We ran DFT (PBEsol) on Ca2Mg4Zn (R-3m) and found that its E_form is -0.1 eV/atom.
We ran DFT (r2SCAN) on Rb2ZrCl4Br2 (I4/m) and found that its E_form is -2.2 eV/atom.
We ran DFT (PBEsol) on In2ZnN (Cmcm) and found that its E_form is 0.2 eV/atom.
When HfAuAg (P4/mmm) is calculated with vdW-DF (remark: doubtful: it includes the strain energy of another functional's geometry), the E_form is -0.2 eV/atom.
We ran hybrid DFT (HSE06) on SnGe3Se8 (C2) and found that its E_form is -0.3 eV/atom.
When Cs2TcBr6 (Fm-3m) is calculated with DFT (r2SCAN), the E_form is -1.3 eV/atom.
When Ba2SrSi3O9 (R-3m) is calculated with SevenNet-l3i5+D3(BJ) (machine-learned potential), the E_form is -2.9 eV/atom.
When Y2Cu3Ga2 (C2/m) is calculated with r2SCAN+SOC, the E_form is -0.5 eV/atom.
When Y2Cu8AlGa3 (P-4m2) is calculated with DFT (PBEsol), the E_form is -0.3 eV/atom.
When Fe3Ga2 (R-3m) is calculated with OFR2 (remark: doubtful: it includes the strain energy of another functional's geometry), the E_form is -0.1 eV/atom.
We ran DFT (r2SCAN) on Hf8Ni4AsP3 (Cm) and found that its E_form is -1.0 eV/atom.
We ran mBEEF on RbTlIn2Cl4 (P2/m) and found that its E_form is -1.3 eV/atom.